Simulation summary

DFT (r2SCAN) run on Tb2Cr2C3 [C2/m] (remark: 4f moments left out) finished: log moment slope with log volume = 4.91, hydrostatic bulk modulus = 154 GPa